{"compound": "Si: silicon with 5 H added, structure 2e5363", "method": "DFT (r2SCAN)", "E_rel (start = 0) [eV]": -0.41}
{"compound": "HfO2: monoclinic HfO2 with 2 F and 1 N added, and 2 O removed, in charge state −1, structure 49d3ea", "method": "PBEsol", "E_rel (start = 0) [eV]": -0.52}
{"compound": "GaN: GaN with 1 O added, and 1 Ga and 1 N removed, in charge state −1, structure 626a9b", "method": "PBEsol", "E_rel (start = 0) [eV]": -1.26}
{"compound": "ZrO2: monoclinic ZrO2 with 1 C added and 3 O removed, in charge state −1, structure 763fc7", "method": "PBEsol", "E_rel (start = 0) [eV]": -0.85}
{"compound": "SiC: 4H-SiC with 2 C and 1 O added, and 1 Si removed, structure 458d84", "method": "PBEsol", "E_rel (start = 0) [eV]": -0.86}
{"compound": "SiO2: α-quartz with 1 N, 2 Na and 2 H added, and 1 O removed, in charge state +1, structure 4c7ce9", "method": "PBEsol", "E_rel (start = 0) [eV]": -2.43}
{"compound": "TiN: the TiN(001) surface with 1 N, 1 O and 2 H added, structure 42b232", "method": "PBEsol", "E_rel (start = 0) [eV]": -2.15}
{"compound": "Cu: the Cu(100) surface with 1 Cu, 1 O and 1 H added, structure 36712e", "method": "PBEsol", "E_rel (start = 0) [eV]": -0.56}